With DFT-HSE06, we obtain for BiSbNb<sub>2</sub>O<sub>8</sub> in #82 (remark: doubtful: it includes the strain energy of another functional's geometry) an energy of mixing from BiNbO4 and SbNbO4 in the I41/a structure of 2.127 meV/atom.